r²SCAN+rVV10 predicts that SnS-type Si₂SSe monolayer, SiS side up and SiSe side down (diagonally polarized form, fully relaxed) (remark: not checked against measurements; the gap closes away from the polar form, so it's sensitive to the k-mesh; the gap closes, so it's sensitive to the k-mesh) has a ΔE vs. the polar structure of 285.02 meV per 4-atom cell.
r²SCAN+rVV10 predicts that SnS-type Si₂STe monolayer, SiS side up and SiTe side down (nonpolar reference, at the polar phase's lattice) (remark: not checked against measurements; the gap closes away from the polar form, so it's sensitive to the k-mesh) has a ΔE vs. the polar structure of 752.08 meV per 4-atom cell.